crystal & symmetry & system & functional & remark & isotropic hyperfine constant a(²⁹Si) [MHz] & ²⁹Si dipolar hyperfine coupling T (A∥ = a$_{iso}$ + 2T) [MHz] \\
\hline
diamond cubic silicon & Fd-3m, No. 227 & C at an interstitial site adjacent to Ge on a lattice site, charge -1, spin 1/2, about Cs symmetry, nucleus: Si with 1 C at 1.80 Å, 2 Si at 2.32 Å and 1 Ge at 2.47 Å, 3.02 Å from the atom with the most spin & HSE06 hybrid DFT & the isotropic part lacks core polarization & -67.2 & -1.27 \\